Simulation summary

We ran r²SCAN+rVV10 on Al2MgSe4 (P-3m1, no. 164) and found that its calculated band gap is 1.75 eV.

We ran r²SCAN+U+rVV10 on CuFeO2HF2 (P1, no. 1) and found that its calculated band gap is 2.23 eV.

We ran DFT-PBEsol on Ga5CrTi2 (P4/mmm, no. 123) and found that its calculated band gap is 0.00 eV.

We ran DFT-PBEsol on NaSc2Ti2VN6 (P-3m1) and found that its calculated band gap is 0.00 eV.